## Mo2S2SeTe (space group P3m1, No. 156), -1% uniaxial strain along [0001]
PET-MAD-S 1.6+D3(BJ) (machine-learned potential) results
remark: without LO-TO splitting
highest zone-center phonon: 430 cm⁻¹

## CSi2 (space group Imm2)
r²SCAN results
formation energy: 0.06 eV per atom

## 1T-hafnium disulfide
LDA results
lowest optical phonon at the zone centre (negative if imaginary): 155.1 cm⁻¹

## KLaTi2O6 (space group P4/mmm, No. 123), +2% biaxial strain in the (001) plane
LDA results
lattice constant a: 3.864 Å
lattice constant c: 7.902 Å
density: 5.207 g/cm³
mean distance to the nearest neighbour: 2.090 Å
shortest distance from La to its first shell of neighbours: 2.645 Å
longest distance from La to its first shell of neighbours: 2.778 Å

## ordered Ga0.5Sc0.5N (space group P3m1, No. 156), on the lattice of GaAlN2
PBEsol results
electron effective mass: 0.27 electron masses

## Be2Zn2SeSTe2 (space group P3m1, No. 156)
PET-OMat-S (machine-learned potential) results
remark: without LO-TO splitting
highest zone-center phonon: 489 cm⁻¹

## LiPtCu (space group Imma, No. 74)
LAK results
volume: 15.6 Å³ per atom

## Cs2BiSbO4 (space group C2), C2 order with 33% unlike pairs
PBE+D3(BJ) results
computed band gap: 2.25 eV